{"compound": "monolayer MoS2 on Ru(0001)", "method": "r2SCAN+rVV10 with HSE06 band edges", "remark": "this method failed a lab check: a barrier's change between two contacts, against spectra", "Φ_Bn [eV]": 0.649, "Φ_Bp [eV]": 1.429}
{"compound": "Cr(110) on top of layered boron nitride-structured BN(0001)", "method": "r2SCAN+rVV10 with HSE06 band edges", "Φ_Bn [eV]": 2.25}
{"compound": "W(110) on top of La2SiO5(−101)", "method": "r2SCAN+rVV10 with HSE06 band edges", "Φ_Bn [eV]": 2.40}
{"compound": "4H-SiC(0001)–In interface", "method": "r2SCAN with HSE06 band edges", "remark": "this method failed its lab check", "Φ_Bn [eV]": 1.24, "Φ_Bp [eV]": 1.90, "measured": "In on SiC (6H): Schottky barrier for electrons 0.84 eV (300 K, n-type, I-V)"}